Simulation summary

N vacancy near the interface of a Si3N4 layer on the polar faces of GaN, 5.5 Å into the amorphous Si3N4 from interface 1, the Ga face, (0001), of GaN against Si3N4, at a site bonded to 3 Si
functional: hybrid DFT (HSE06)
remark: one site in one model; a metastable level; the defect moves or rebonds away from this site; this method missed its lab check; includes rebonding
vertical charge transition level above the GaN VBM (charge 0 → +1): 0.57 eV
structural relaxation energy after vertical charging, q = 0 to q = +1: 2.52 eV
configuration coordinate displacement ΔQ for the +1/0 transition: 7.0 amu^½ Å